{"formula": "La₆C₂NCl₃", "sg": "C2/m", "xc": "DFT (r2SCAN)", "absorption of a small sphere in water (400 to 700 nm) [μm²/μm³]": 15, "absorption of a small sphere in water (700 to 1350 nm) [μm²/μm³]": 16}
{"formula": "PdTeO₃", "sg": "C2/m", "xc": "r2SCAN+rVV10", "volume [Å³ per atom]": 13.4}